Within DFT-r2SCAN, a Cs₆AlSb₃(010) slab (space group P2₁/m, No. 11) (12.9 Å film) is found to have an ionization energy of 2.24 eV.

a zirconium orthogermanate(110) slab (space group I4₁/amd, No. 141) (11.9 Å film) was studied in AM05, where its ionization energy equals 7.48 eV.

a Rb₂TlBr₃(001) slab (space group Immm, No. 71) (21.5 Å film) was studied in DFT-r2SCAN, where its ionization energy equals 5.02 eV.

Within rVV10, a sheet of SnGeSe₄ (space group C2/c, No. 15) (2 layers) is found to have an ionization energy of 5.94 eV.

Within DFT-r2SCAN, a lithium gallium oxide(110) slab (space group I4̄2d, No. 122) (7.9 Å film) is found to have an ionization energy of 6.52 eV.

The (001) surface of InCdBr3 (space group Pnma) (15.1 Å film) was studied in HISS, where its ionization energy equals 6.18 eV.

Within DFT-r2SCAN, the (10-10) surface of Na3Ba3As2Bi (space group P-62m) (21.2 Å film) is found to have an ionization energy of 2.20 eV.

A sheet of WSTe (space group Pm, No. 6) (2 layers) was studied in HSE06+D3, where its ionization energy equals 5.25 eV.

The (100) surface of Al4PAs2Sb (space group I-42m) (14.4 Å film) was studied in DFT-HSE06, where its ionization energy equals 5.30 eV.

Within PBEsol+D3(BJ), the (100) surface of SrAu2SnS4 (space group I222) (12.9 Å film) is found to have an ionization energy of 5.42 eV.

A (001) film of CsNaZnS₂ (about 8 Å thick (on the ordered crystal's own axes), with Te for the outermost S) was studied in DFT-HSE06, where its ionization energy equals 5.32 eV.

a Tl₂HgSiSe₄(100) slab (space group I4̄2m, No. 121) (11.9 Å film) was studied in DFT-r2SCAN, where its ionization energy equals 5.57 eV.

Within DFT-HSE06, a Li₂BaSiTe₄(100) slab (space group I4̄2m, No. 121) (15.0 Å film) is found to have an ionization energy of 5.90 eV.

Within DFT-HSE06, the (110) surface of SnPo (space group F-43m) (5.1 Å film) is found to have an ionization energy of 4.95 eV.

Within DFT-HSE06, an In₄P₃As(112̄0) slab (space group R3m, No. 160) (10.5 Å film) is found to have an ionization energy of 5.49 eV.

Within DFT-HSE06, a LaMoO₄(010) slab (space group C2/c, No. 15) (17.2 Å film) is found to have an ionization energy of 4.17 eV.

an In₂AlAs₃(101̄0) slab (space group P6₃mc, No. 186) (10.9 Å film) was studied in DFT-PBEsol, where its ionization energy equals 4.93 eV.

A (010) film of MgCdHgS₃ (about 8 Å thick ({100} on the underlying tetragonal axes), with Se for the outermost S) was studied in DFT-r2SCAN, where its ionization energy equals 5.73 eV.

a Na₃GaI₄(100) slab (space group I4/mmm, No. 139) (6.4 Å film) was studied in DFT-r2SCAN, where its ionization energy equals 5.21 eV.

Within HSE06+D3(BJ), a sheet of WSSe (space group Pnma, No. 62) (1 layer) is found to have an ionization energy of 5.74 eV.

Within DFT-HSE06, a LaAgF₄(101) slab (space group P4/mmm, No. 123) (13.2 Å film) is found to have an ionization energy of 7.58 eV.

Within mBEEF, a CsRb₄Br₅(110) slab (space group I4/mmm, No. 139) (3.5 Å film) is found to have an ionization energy of 6.08 eV.

Within LDA+U, the (11-20) surface of RbAmO2F2 (space group R-3m) (6.3 Å film) is found to have an ionization energy of 5.42 eV.

Within HSE06+D3, a sheet of InSbS (space group Cm, No. 8) (1 layer) (remark: doubtful) is found to have an ionization energy of 6.97 eV.

Within r2SCAN+rVV10, the (001) surface of ZrP2O7 (space group Pnnm) (5.4 Å film) is found to have an ionization energy of 8.88 eV.

Within DFT-PBEsol, a magnesium germanium nitride(110) slab (space group I4̄2d, No. 122) (8.3 Å film) is found to have an ionization energy of 5.38 eV.

Within DFT-r2SCAN, a HgGa₂Se₂(010) slab (space group C2/m, No. 12) (3.7 Å film) is found to have an ionization energy of 5.23 eV.

A sheet of Nb₂Mo₂S₃Se₅ (space group Cm, No. 8) (1 layer) was studied in r2SCAN+D3(BJ) (remark: doubtful), where its ionization energy equals 5.88 eV.

Within HSEsol, the (100) surface of In2Al3P5 (space group C2) (13.3 Å film) is found to have an ionization energy of 5.12 eV.

a rhombohedral KO₃I(112̄0) slab (12.3 Å film) was studied in PBEsol+D3(BJ), where its ionization energy equals 5.97 eV.

A (001) film of KHgSe (about 7 Å thick (on the ordered crystal's own axes)) was studied in DFT (LDA), where its ionization energy equals 3.56 eV.

Within TASK, the (010) surface of BeCd2SeTe2 (space group Imm2) (8.5 Å film) is found to have an ionization energy of 5.25 eV.